DFT results

r2SCAN + transition-state theory with a kT/h prefactor gives a C_3≡Si• defect near the interface of SiO2 on the polar faces of 4H-SiC (0.8 Å into the 4H-SiC from interface 1, the Si face, (0001), of 4H-SiC against SiO2, total charge 0, reaction: Si-H → bare Si + H on a nearby anion) (remark: one path at one site in one model; the same calculation in HSE06 missed its lab check) a log₁₀ of the forward reaction rate (s⁻¹) including zero-point energy at 125 °C of -25.0 and a log₁₀ of the forward reaction rate (s⁻¹) including zero-point energy at 400 °C of -9.3.

RPBE + transition-state theory with a kT/h prefactor gives a Si dangling bond (backed by three Si, a centre of the Pb family) near the interface of SiO2/Si(001) (0.9 Å into the Si from interface 1, total charge 0, reaction: Si-Cl + H2O → Si-OH + HCl) (remark: one path at one site in one model; not checked against measurements) a log₁₀ of the forward reaction rate (s⁻¹) including zero-point energy at 125 °C of -5.9 and a log₁₀ of the forward reaction rate (s⁻¹) including zero-point energy at 400 °C of 2.0.

HSE06 + transition-state theory with a kT/h prefactor predicts that a Si dangling bond (backed by three O) near the interface of SiO2 on Si0.75Ge0.25(001) strained to Si (3.6 Å into the amorphous SiO2 from interface 2, total charge 0, reaction: Si-H + H2S → Si-SH + H2) (remark: one path at one site in one model; not checked against measurements) has a log₁₀ of the forward reaction rate (s⁻¹) including zero-point energy at 125 °C of -8.4 and a log₁₀ of the forward reaction rate (s⁻¹) including zero-point energy at 400 °C of 0.6.